crystal, functional, remark, shortest distance to an Al atom at the most stable adsorption site [Å], "Δz from the clean surface's topmost atom, at the most stable binding site [Å]", "absolute value of the Hirshfeld-projected spin moment on the adatom, most stable site [μ_B]"
a single Co adatom on Al(110), r²SCAN+rVV10, "the adatom is metastable, as it's lower once it enters or rearranges the surface", 2.21, 0.45, 0.00